Simulation summary

Cr1 S2 Se2 W1 [P3m1, trigonal]
functional: r²SCAN+rVV10
remark: doubtful: it includes the strain energy of another functional's geometry
ΔEf: -0.7 eV per atom

Al1 Cl4 Li1, 2D form
functional: SevenNet-l3i5 (machine-learned potential)
lowest zone-centre optic mode frequency (negative when imaginary): 104.8 cm^-1

Bi1 Ca1 K1 O6 Zr1 [F-43m, cubic]
functional: SevenNet-l3i5 (machine-learned potential)
lowest zone-centre optic mode frequency (negative when imaginary): -188.7 cm^-1

Lu1 O14 Sc5 Ta2 [C2, monoclinic], biaxially strained by +3.6% in the (001) plane, cell otherwise fixed
functional: DFT (PBEsol)
effective mass of electrons: 1.24 m_0